DFT results

crystal  space group  theory  atomic volume [A^3/atom]
BaCu4Sr  Immm, No. 71  SG4  22.5